compound	space group	functional	remark	result
Pb(110) grown on CoCr2O4(110)	-	r2SCAN+rVV10	-	closest atomic contact across the interface 2.36 angstrom; interfacial dipole energy -0.800 eV
rhombohedral CuAlO2(01-12) grown on PbS(100)	-	r2SCAN+rVV10	-	work of separation per unit area 0.674 J m-2; closest atomic contact across the interface 2.69 angstrom; interfacial dipole energy 0.488 eV
Im-3m Mo(110) on Pm-3m RbCaF3(110), fit 2	-	r2SCAN+rVV10	-	closest atomic contact across the interface 2.10 angstrom; interfacial dipole energy 1.14 eV
bilayer with HfS2 on top of PtS2	-	r2SCAN+rVV10	-	interfacial binding energy (E_b) 14.4 meV Å⁻²; d_interlayer 3.30 angstrom; interface dipole potential step 0.0143 eV
Ag0.5K0.5NbO3/BaTiO3 heterojunction, (001) orientation, at the in-plane lattice constant of SrTiO3	-	a dielectric-dependent hybrid+SOC	-	ΔE_v (Ag0.5K0.5NbO3 relative to BaTiO3) 0.112 eV; calculated band gap E_g of Ag0.5K0.5NbO3 2.59 eV; calculated band gap E_g of BaTiO3 3.20 eV
GeAsSe(001) grown on Rb2TeCl6(100)	-	r2SCAN+rVV10	-	work of separation per unit area 0.155 J m-2; closest atomic contact across the interface 3.35 angstrom; interfacial dipole energy 0.166 eV
P-3m1 CaMg2Sb2(0001) on P-4m2 Si3Ge(110) [diamond structure (100)]	-	r2SCAN+rVV10 with HSE06 band edges	-	ΔE_v (CaMg2Sb2 relative to Si3Ge) 0.0260 eV; ΔE_c (CaMg2Sb2 relative to Si3Ge) 0.375 eV
Fm-3m NbC(100) on P42/nmc Nb4O5(100)	-	r2SCAN+rVV10	-	work of separation per unit area 3.44 J m-2; closest atomic contact across the interface 2.09 angstrom; contact potential difference -0.435 eV
AlGeTe3	P-31m	an optimally tuned hybrid (PBE-based, with a spin-orbit correction)	-	calculated energy difference ΔE_g between the smallest direct and fundamental band gaps using the optimally tuned (OT) hybrid 0.05 eV
F-43m GaSb(100) on P4/nmm SnO(001)	-	r2SCAN+rVV10 with HSE06 band edges	-	ΔE_v (GaSb relative to SnO) 0.528 eV; ΔE_c (GaSb relative to SnO) 0.900 eV
tetragonal zirconia-type ZrO2(101)/Ir(111) interface	-	r2SCAN+rVV10	this method failed a lab check: a work of adhesion's change between two substrates	interface separation energy 1.47 J m-2; work of adhesion (lesser of the work of separation and twice the metal surface energy) 1.47 J m-2; equilibrium wetting angle θ_eq 120 degrees
SiO2(001) [P41212] on top of triclinic HfZrO4(001) [baddeleyite (001)], fit 2	-	r2SCAN+rVV10 with HSE06 band edges	-	ΔE_v (SiO2 relative to HfZrO4) -1.09 eV; ΔE_c (SiO2 relative to HfZrO4) 1.10 eV